DFT results

PBEsol0 run on YCuPbS3 (#62), Sb atom occupying a Pb lattice site, 1/8 substitution finished: total spin magnetic moment of the cell = 1 μB, maximum local spin moment = 0.546 μB